Computed values

compound; space group; case; method; remark; result
Nb6Si3S3TeSe2; P31m, trigonal; -; r2SCAN+D3(BJ); -; V/N 20.0 Å^3/atom
TiCoScSi2; C2/m, monoclinic; -; GAM; -; electronic density of states near the Fermi level (within about 0.2 eV) 0.639 states/eV per atom
Ni2CaO5; Pmmn, orthorhombic; (100)-oriented surface, 5.4 Å thick film; r²SCAN; -; electron affinity (EA) 4.22 eV
ZrTi6Sn4; R-3m; neutral Sn interstitial, 33-atom cell; r²SCAN; -; maximum host-atom displacement 0.458 Å
hcp Ba; P63/mmc, hexagonal; neutral interstitial neon atom, 36-atom cell, μi = μi(pure element); r2SCAN+D3(BJ); doubtful: it includes the strain energy of another functional's geometry; formation energy 0.77 eV
Al2Ni4Hf4SbAs; I-4, tetragonal; -; PET-OMat-S (machine-learned potential); -; B0 139 GPa
L10 IrNb; -; zirconium-on-iridium substitution, substitution level 1/16; HSE06; -; energy of substitution 1.28 eV
CaHgO2; R-3m; (11-20) surface, 7.1 Å film; LDA; -; ionization potential (IP) 4.79 eV